Within HSEsol, defect chalcopyrite Ga2ZnTe4 (remark: without LO-TO splitting) is found to have a highest Γ-point phonon frequency of 223 cm⁻¹. Al5Sc3O12 (Ia-3d) was studied in r2SCAN, where its high-frequency dielectric constant equals 3.70, its min. optical phonon freq. (Γ point) equals 134 cm⁻¹, its highest phonon frequency at Γ with the non-analytical term correction equals 926 cm⁻¹ and its average frequency ω_avg of the polar lattice vibrations equals 202 cm⁻¹. Within r2SCAN, at 300 K with vibrations, PtTi2 (Fd-3m) is found to have a r2SCAN volume at 300 K including vibrational effects of 16.95 Å^3/atom. Rb2GeS3 (C2/m) was studied in Meep, on r2SCAN with the gap of HSE06, where its zone efficiency of a planar lens at 532 nm equals 24.7 %. HgAg2SiSe3S (Pmn21) was studied in an optimally tuned hybrid (PBE-based, with a spin-orbit correction), where its computed energy difference ΔEg between the smallest direct and fundamental band gaps using the optimally tuned (OT) hybrid equals 0.04 eV. KBS2 (R-3c) was studied in Boltzmann equation in r2SCAN, where its mean ratio of phonon line width to phonon frequency at 300 K (DFT-BTE, r2SCAN) equals 11.84 %. A (110)-oriented surface of ordered Hg0.75Zn0.25S (P-43m) was studied in r2SCAN+rVV10, where its surface formation energy equals 0.43 J/m². A (211)-oriented surface of CuRu4Ta3 (Im-3m) was studied in r2SCAN, where its surface formation energy equals 2.85 J/m².